| formula | symmetry | method | result |
|---|---|---|---|
| Ga1 Hf1 Ir1 Pd1 | F-43m, no. 216 | r2SCAN | density of states at the Fermi energy 0.50 per eV per atom |
| Ge1 Mg1 Pd1 Rh1 | F-43m, no. 216 | r2SCAN | reflectivity for light of wavelength 450 nm 35 %; reflectivity for light of wavelength 550 nm 36 %; reflectivity for light of wavelength 633 nm 41 %; reflectivity for light of wavelength 650 nm 42 % |
| RbScGeS3 | P21/m | r²SCAN+rVV10 | electron band mass 0.56 m₀ |
| Al1 Ge1 O6 Pa1 | P-31c, no. 163 | r2SCAN | effective mass of holes in the a–b plane 2.1 m₀; hole effective mass along c 1.7 m₀ |
| P1 Ru2 Zn2 | P4/mbm, no. 127 | r2SCAN | zz component of the Ru electric-field-gradient tensor in its principal axis system -3.75 ×10²¹ V/m²; (V_xx − V_yy)/V_zz at the Ru site 0.30; Ru NQCC (absolute value) 41.7 MHz; Ru NQR frequency ν_NQR (highest line) 12.3 MHz; zz component of the Zn electric-field-gradient tensor in its principal axis system 6.88 ×10²¹ V/m²; (V_xx − V_yy)/V_zz at the Zn site 0.65 |
| BaNiCuZn | R3m | r2SCAN | elastic stiffness C11 119 GPa; elastic stiffness C12 57.5 GPa; elastic stiffness C13 24.1 GPa; elastic stiffness C33 88.8 GPa; elastic stiffness C44 9.9 GPa; elastic stiffness C14 1.6 GPa |
| Al1 Cu1 Hf2 | P4/mmm, no. 123 | r2SCAN | ⟨V_Bader⟩(Hf) 16.7 Å3; ⟨V_Bader⟩(Cu) 17.4 Å3; ⟨V_Bader⟩(Al) 19.2 Å3 |
| Ge7 In1 Ti4 | I-4m2, no. 119 | r2SCAN | real part ε_1 of the complex permittivity for 633 nm light 10; imaginary dielectric function ε_2(633 nm) 30 |